Calculated properties

amorphous In-Ga-Zn oxide (In:Ga:Zn = 5:1:6), O atom (neighbours Zn at 1.85 Å (which has 3 O), Ga at 1.85 Å (4 O), Zn at 2.00 Å (4 O), Zn at 2.40 Å (4 O); 3.93 Å from the defect) at an O vacancy (charge +2; the missing O was bonded to 1 In and 3 Zn; nearest metals Zn at 2.2 Å, In at 2.3 Å, Zn at 2.3 Å, Zn at 2.9 Å and Zn at 3.7 Å) by r2SCAN (remark: not checked against measurements; a learned potential made the glass; includes a lasting rearrangement of the glass; without the cell's charged background, about 0.2 eV higher per unit of positive charge; with the core hole its sign may differ) => initial-state chemical shift of the O 1s binding energy from its mean in the defect-free film 0.73 eV, initial-state O 1s core-level shift (CLS) from the same atom's binding energy in the pristine structure 0.89 eV
amorphous In-Ga-Zn oxide (In:Ga:Zn = 2:3:1), O atom (bonded to 1 In and 2 Ga; 3.36 Å from the defect) at an O vacancy (charge 0; the missing O was bonded to 1 In and 2 Ga; nearest metals In at 1.3 Å, Ga at 1.8 Å, Ga at 2.4 Å, In at 3.3 Å and Zn at 3.5 Å) by r2SCAN (remark: not checked against measurements; a learned potential made the glass; with the core hole its sign may differ) => initial-state chemical shift of the O 1s binding energy from its mean in the defect-free film -0.45 eV, initial-state O 1s core-level shift (CLS) from the same atom's binding energy in the pristine structure 0.32 eV
a-GaZnO (Ga:Zn = 5:1), O atom (bonded to 3 Ga; 2.97 Å from the defect) at an O vacancy (charge +2; the missing O was bonded to 3 Ga; nearest metals Ga at 2.3 Å, Ga at 2.3 Å, Ga at 2.9 Å, Ga at 3.0 Å and Zn at 3.3 Å) by r2SCAN (remark: not checked against measurements; a learned potential made the glass; includes a lasting rearrangement of the glass; without the cell's charged background, about 0.2 eV higher per unit of positive charge; with the core hole its sign may differ) => initial-state chemical shift of the O 1s binding energy from its mean in the defect-free film 0.01 eV, initial-state O 1s core-level shift (CLS) from the same atom's binding energy in the pristine structure 0.36 eV
a-GaZnO (Ga:Zn = 1:1), O atom (bonded to 3 Ga; 2.53 Å from the defect) at interstitial H (charge -1; as H on metal; nearest metals Zn at 1.7 Å, Ga at 1.8 Å, Zn at 3.1 Å, Zn at 3.2 Å and Ga at 3.2 Å) by r2SCAN (remark: not checked against measurements; a learned potential made the glass; usually not the lowest form at this charge; without the cell's charged background, about 0.2 eV higher per unit of positive charge; with the core hole its sign may differ) => initial-state chemical shift of the O 1s binding energy from its mean in the defect-free film -0.20 eV, initial-state O 1s core-level shift (CLS) from the same atom's binding energy in the pristine structure -0.49 eV
a-InGaO (In:Ga = 1:2), O atom (bonded to 3 Ga; 2.90 Å from the defect) at an O vacancy (charge 0; the missing O was bonded to 3 Ga; nearest metals Ga at 1.6 Å, Ga at 1.7 Å, Ga at 2.3 Å, Ga at 2.9 Å and Ga at 3.1 Å) by r2SCAN (remark: not checked against measurements; a learned potential made the glass; with the core hole its sign may differ) => initial-state chemical shift of the O 1s binding energy from its mean in the defect-free film 0.03 eV, initial-state O 1s core-level shift (CLS) from the same atom's binding energy in the pristine structure -0.07 eV
a-InGaO (In:Ga = 2:1), O atom (bonded to 3 In and 1 Ga; 3.09 Å from the defect) at an O vacancy holding one H (charge +1; as H on metal; the missing O was bonded to 4 In; nearest metals In at 2.0 Å, In at 2.2 Å, In at 2.3 Å, In at 2.6 Å and In at 3.6 Å) by r2SCAN (remark: not checked against measurements; a learned potential made the glass; without the cell's charged background, about 0.2 eV higher per unit of positive charge; with the core hole its sign may differ) => initial-state chemical shift of the O 1s binding energy from its mean in the defect-free film 0.03 eV, initial-state O 1s core-level shift (CLS) from the same atom's binding energy in the pristine structure 0.03 eV
a-In–Ga–Zn–O with cation ratio In:Ga:Zn = 2:1:3, O atom (bonded to 1 In and 2 Zn; 2.86 Å from the defect) at an O vacancy (charge 0; the missing O was bonded to 1 In, 1 Ga and 2 Zn; nearest metals Zn at 1.6 Å, Zn at 1.6 Å, In at 2.0 Å, Ga at 2.3 Å and Zn at 3.3 Å) by r2SCAN (remark: not checked against measurements; a learned potential made the glass; with the core hole its sign may differ) => initial-state chemical shift of the O 1s binding energy from its mean in the defect-free film -0.69 eV, initial-state O 1s core-level shift (CLS) from the same atom's binding energy in the pristine structure 0.09 eV
amorphous In-Zn oxide (In:Zn = 2:1), O atom (bonded to 4 In; 2.81 Å from the defect) at an O vacancy holding one H (charge +1; as H on metal; the missing O was bonded to 3 In and 1 Zn; nearest metals In at 1.9 Å, In at 2.3 Å, In at 2.3 Å, Zn at 2.7 Å and In at 3.3 Å) by r2SCAN (remark: not checked against measurements; a learned potential made the glass; without the cell's charged background, about 0.2 eV higher per unit of positive charge; with the core hole its sign may differ) => initial-state chemical shift of the O 1s binding energy from its mean in the defect-free film 0.02 eV, initial-state O 1s core-level shift (CLS) from the same atom's binding energy in the pristine structure 0.10 eV
glassy Ga2O3, O atom (neighbours Ga at 1.82 Å (which has 4 O), Ga at 1.87 Å (4 O), Ga at 2.11 Å (6 O)), undefected host, quenched structure no. 5 by r2SCAN (remark: not checked against measurements; a learned potential made the glass) => initial-state chemical shift of the O 1s binding energy from its mean in the defect-free film 0.31 eV
glassy InGaZnO4, O atom (bonded to 3 In and 1 Zn; 3.13 Å from the defect) at an O vacancy with one H 2.2 Å away (charge -1; as H on metal; the missing O was bonded to 1 In, 1 Ga and 1 Zn; the metals nearest to the vacant site are In at 1.6 Å, Ga at 1.7 Å, Zn at 2.5 Å, Zn at 2.7 Å and Ga at 3.7 Å) by r2SCAN (remark: not checked against measurements; a learned potential made the glass; metals trap two of the electrons, and in HSE06 such forms are almost never as stable as charge +1; without the cell's charged background, about 0.2 eV higher per unit of positive charge; with the core hole its sign may differ) => initial-state chemical shift of the O 1s binding energy from its mean in the defect-free film 0.28 eV, initial-state O 1s core-level shift (CLS) from the same atom's binding energy in the pristine structure 0.01 eV
a-In–Ga–Zn–O with cation ratio In:Ga:Zn = 1:1:2, O atom (bonded to 1 In, 1 Ga and 2 Zn; 3.88 Å from the defect) at an O vacancy holding one H (charge +1; as H on metal; the missing O was bonded to 2 Ga and 1 Zn; nearest metals Ga at 1.8 Å, Zn at 2.2 Å, Ga at 2.9 Å, Zn at 3.1 Å and Zn at 3.2 Å) by r2SCAN (remark: not checked against measurements; a learned potential made the glass; includes a lasting rearrangement of the glass; without the cell's charged background, about 0.2 eV higher per unit of positive charge; with the core hole its sign may differ) => initial-state chemical shift of the O 1s binding energy from its mean in the defect-free film -0.43 eV, initial-state O 1s core-level shift (CLS) from the same atom's binding energy in the pristine structure -0.04 eV
a-InGaO (In:Ga = 3:1), O atom (bonded to 3 In; 3.72 Å from the defect) at an O vacancy (charge +2; the missing O was bonded to 2 In and 2 Ga; nearest metals Ga at 2.2 Å, Ga at 2.3 Å, In at 2.3 Å, In at 2.4 Å and Ga at 3.6 Å) by r2SCAN (remark: not checked against measurements; a learned potential made the glass; without the cell's charged background, about 0.2 eV higher per unit of positive charge; with the core hole its sign may differ) => initial-state chemical shift of the O 1s binding energy from its mean in the defect-free film -0.10 eV, initial-state O 1s core-level shift (CLS) from the same atom's binding energy in the pristine structure 0.20 eV
a-In–Ga–Zn–O with cation ratio In:Ga:Zn = 10:1:1, O atom (bonded to 3 In; 1.93 Å from the defect) at an O vacancy holding two H (charge +2; as one H on metal and a hydroxyl; the missing O was bonded to 3 In and 1 Ga; nearest metals Ga at 1.8 Å, In at 2.2 Å, In at 2.5 Å, In at 2.8 Å and In at 3.6 Å) by r2SCAN (remark: not checked against measurements; a learned potential made the glass; includes a lasting rearrangement of the glass; without the cell's charged background, about 0.2 eV higher per unit of positive charge; with the core hole its sign may differ) => initial-state chemical shift of the O 1s binding energy from its mean in the defect-free film 0.48 eV, initial-state O 1s core-level shift (CLS) from the same atom's binding energy in the pristine structure 0.65 eV
amorphous In-Ga oxide (In:Ga = 1:1), O atom (neighbours Ga at 1.84 Å (which has 4 O), Ga at 2.08 Å (5 O), Ga at 2.18 Å (5 O), In at 2.23 Å (6 O)), defect-free, quenched sample 8 by r2SCAN (remark: not checked against measurements; a learned potential made the glass) => initial-state chemical shift of the O 1s binding energy from its mean in the defect-free film -0.18 eV
amorphous In-Ga-Zn oxide (In:Ga:Zn = 5:1:3), O atom (bonded to 3 In and 1 Zn; 2.70 Å from the defect) at an O vacancy (charge +2; the missing O was bonded to 2 In and 2 Zn; nearest metals In at 2.1 Å, Zn at 2.4 Å, In at 2.6 Å, Zn at 2.8 Å and Zn at 2.8 Å) by r2SCAN (remark: not checked against measurements; a learned potential made the glass; includes a lasting rearrangement of the glass; without the cell's charged background, about 0.2 eV higher per unit of positive charge; with the core hole its sign may differ) => initial-state chemical shift of the O 1s binding energy from its mean in the defect-free film 0.37 eV, initial-state O 1s core-level shift (CLS) from the same atom's binding energy in the pristine structure 0.28 eV
a-In–Ga–Zn–O with cation ratio In:Ga:Zn = 1:4:1, O atom (neighbours Ga at 1.91 Å (which has 4 O), Zn at 1.98 Å (4 O), In at 2.12 Å (6 O), In at 2.24 Å (5 O)), undefected host, quenched structure no. 7 by r2SCAN (remark: not checked against measurements; a learned potential made the glass) => initial-state chemical shift of the O 1s binding energy from its mean in the defect-free film 0.53 eV